DFT results

Crystal & Symmetry & Functional & Average volume per atom [Å^3/atom] \\
\hline
tritin tetroxide & #14 & rVV10 & 17 \\